Calculations on monoclinic Mg2NbN3 (magnesium niobium nitride) in C2/c, No. 15 with HSE06 yield a theoretical band gap of 2.37 eV.

With HSEsol, we obtain for tetragonal BaCu2As2 (barium copper arsenide) in I4/mmm, No. 139 a theoretical band gap of 0.00 eV.

With r2SCANh, we obtain for monoclinic InHf2NbO8 (indium hafnium niobium oxide) in P2, No. 3 a theoretical band gap of 4.77 eV.

With an optimally tuned hybrid with spin-orbit coupling, we obtain for LiYSe2 in R-3m a theoretical band gap of 2.79 eV.

Calculations on BaCoN in Pnma with r2SCAN yield a theoretical band gap of 0.00 eV.

With HSE06, we obtain for orthorhombic ZrIBr in Pmma, No. 51 a theoretical band gap of 0.95 eV.

Calculations on orthorhombic AlSbO4 in P21212, No. 18 with r2SCAN yield a theoretical band gap of 2.88 eV.

With HSE06, we obtain for tetragonal Li2CuAuTe2 (lithium copper gold telluride) in P-4m2, No. 115 a theoretical band gap of 1.45 eV.